compound & symmetry & system & theory & calculated direct gap Eg,dir [eV] \\
\hline
GeSiC₂ & P4̄m2 & at 10 GPa & r2SCAN0 & 3.619 \\